DFT results

Calculations on a (1 0 5)-oriented surface of tetragonal Mn2Al (I4/mmm) with r²SCAN yield an electron work function of 4.3 eV.

Calculations on the (112) surface of Ni2RhP (Cmcm) (no spin) with r²SCAN yield an electron work function of 4.9 eV.